DFT results

| compound | symmetry | system | method | remark | result |
|---|---|---|---|---|---|
| Cd<sub>2</sub>Mg<sub>2</sub>S<sub>3</sub>Te | P3m1, trigonal | - | DFT (r2SCAN) | - | calculated largest energy gap near the Fermi level 0.665 eV; calculated highest occupied to lowest unoccupied eigenvalue gap 0.665 eV |
| Ti6AuGa5 | Immm | W substituting for Ti (next to 2 Au, 6 Ga and 4 Ti), 1 in 18 | DFT (r2SCAN) | - | average DOS within approximately ±0.4 eV of the Fermi level 0.710 states/eV per atom |
| Rb<sub>2</sub>NaInF<sub>6</sub> (rubidium sodium indium fluoride) | Fm-3m, cubic | - | hybrid DFT (HSE06) | - | calculated largest energy gap near the Fermi level 7.694 eV; calculated highest occupied to lowest unoccupied eigenvalue gap 7.694 eV |
| monoclinic Li2UBr6 | C2/m | (110) face, 11.3 Å film | DFT (r2SCAN) | - | largest local spin magnetic moment μ<sub>spin</sub> 1.935 Bohr magnetons |
| Sr2Au3 | Cmcm | - | PET-OMAD-S (machine-learned potential) | - | Debye temperature from elastic wave velocities 150.3 K |
| Ag-Cu compound Ag<sub>4</sub>Cu | C2/m, monoclinic | - | DFT (r2SCAN) | - | average DOS within approximately ±0.4 eV of the Fermi level 0.266 states/eV per atom |
| Rb<sub>2</sub>NiSb<sub>2</sub> (rubidium nickel antimonide) | - | (100)-cut slab, around 7 Å in thickness, indices relative to the ordered structure's axes | DFT (PBEsol) | - | electron affinity 1.93 eV |
| Mo2SSe2Te | - | sheet | DFT (r2SCAN) | doubtful | electron affinity 3.64 eV |
| ordered Ga<sub>0.25</sub>Al<sub>0.75</sub>Sb | Pmm2, orthorhombic | neutral Al vacancy (V<sub>Al</sub>) (site 1 of 2), calculated in a cell of 32 atoms | DFT (r2SCAN) | - | mean radial displacement of the defect's first coordination shell (positive outward) -0.170 Å; largest displacement of a host atom 0.184 Å |
| ordered WS<sub>0.25</sub>Te<sub>1.75</sub> | P3m1, trigonal | neutral Te vacancy (V<sub>Te</sub>) (site 3 of 7), 36-atom cell, chemical potentials of the pure elements | DFT (PBEsol) | doubtful: it includes the strain energy of another functional's geometry | E<sub>form</sub> 2.51 eV |
| chalcopyrite copper aluminum diselenide | I-42d, tetragonal | Se-site C (C<sub>Se</sub>), with 3.12% carbon | DFT (LDA) | doubtful | M<sub>tot</sub> per cell 0.000 Bohr magnetons |
| Pd<sub>5</sub>SnSe<sub>2</sub> (palladium tin selenide) | I4/mmm, tetragonal | nanosheet, 1 ML | DFT (r2SCAN) | - | calculated electronic band gap 0.00 eV |